Calculated properties

TASK on r²SCAN geometries gives zinc-blende SiC (3C, F-43m) with 6.25% Ti substitution on the Si sublattice (3.0×10²¹ dopants/cm³) (periodic array of neutral dopants, at the undoped r2SCAN lattice, no spin-orbit coupling) (remark: not checked against measurements) a mean energy of the second-lowest Ti d level in the conduction band relative to the VBM of 4.80 eV, a bottom of the second-lowest titanium d level in the conduction band above the valence band edge of 4.52 eV, a top of the second-lowest Ti d-derived conduction-band level, measured from the valence band maximum of 5.10 eV, an occupation of the second Ti d level from the bottom within the conduction band of 0.0 % and a Ti site projection of the second Ti d-derived level from the bottom of those in the conduction band of 48 %.